Simulation summary

We ran DFT (r2SCAN) on a (10-10)-oriented surface of dysprosium hexacyanocobaltate(III) (DyCo(CN)6) [P63/mmc] (terminated by 2 N, with Dy beneath) (remark: 4f levels left out) and found that its occupied surface-state level above the bulk VBM is 0.48 eV, its energy of the lowest unoccupied surface state below the CBM is 0.98 eV and its average surface stress (f_xx + f_yy)/2 (positive in tension) is 0.1 N/m. We ran DFT (r2SCAN) on Sc6GeTe3Se2(131) surface [C2/m] (Sc-terminated, with Sc4GeTe3Se2 beneath) and found that its vertical relaxation of surface scandium (negative towards the centre of the slab) is -0.41 angstrom. When Cu2InO4(110) surface [I41/a] (O-terminated, with In beneath, from the bulk band edges) is calculated with hybrid DFT (HSE06), the electron affinity χ is 5.6 eV. We ran r2SCAN with HSE06 band edges on interstitial Lu in Lu6Ge4O17 [P2/c] (in the growth that favours it most) (remark: further charges may be stable) and found that its formation energy at the VBM for charge state +3 is -5.25 eV, its formation energy at the VBM for charge state +2 is -0.87 eV and its formation energy at the VBM for charge state +1 is 1.93 eV. We ran DFT (r2SCAN) on S on O's site next to a vacancy of Hf in monoclinic HfO2 [P21/c] (remark: S_O–v_Hf(0) can rearrange into a lower defect; S_O–v_Hf can rearrange into a lower defect; the host may rearrange around v_Hf(0)) and found that its pair binding energy (positive means attraction) for S_O^0 + Vac_Hf^0 ⇌ (S_O–Vac_Hf)^0 is 7.28 eV. We ran r2SCAN+rVV10 on a neutral vacant Hg site (VHg) in Hg2Cd2ZnTe5 [I-4m2] (Hg-rich) and found that its formation energy before geometry optimization is 2.00 eV and its variation of the total magnetic moment is 0.0 Bohr magnetons. We ran r2SCAN with HSE06 band edges on a Co-for-Zn substitution (Co_Zn) in AgZnVO4 [I-4] (remark: further charges may be stable) and found that its PL FWHM (300 K, electron capture, initial charge +1) is 0.50 eV. We ran DFT (r2SCAN) on alpha-trigermanium tetranitride and found that its calculated band-gap energy is 2.8 eV. We ran r2SCAN with HSE06 band edges on a Li-for-Sr substitution (LiSr) in cubic perovskite strontium metasilicate (in the growth that favours it most) (remark: further charges may be stable) and found that its formation energy at the VBM for charge state +1 is 2.54 eV, its formation energy at the VBM for charge state 0 is 2.09 eV and its formation energy at the VBM for charge state -1 is 2.72 eV. We ran r2SCAN+rVV10 on zinc tetracyanidoborate (ZnB2C8N8) [P-3m1] and found that its minimum C–N interatomic distance is 1.15 angstrom, its minimum B–C interatomic distance is 1.58 angstrom and its minimum Zn–N interatomic distance is 2.11 angstrom. We ran r2SCAN+rVV10 on the (001) surface of La6Ir2Te3Se [C2/m] (ending in half a plane of Se over La) and found that its vertical relaxation of surface selenium (negative towards the centre of the slab) is -0.15 angstrom. We ran r2SCAN with HSE06 band edges on K on Ba's site in Ba4B2ON4 [Cmce] (site 8f at 0 0.19 0.31) (remark: further charges may be stable) and found that its PL FWHM (300 K, electron capture, initial charge 0) is 0.45 eV.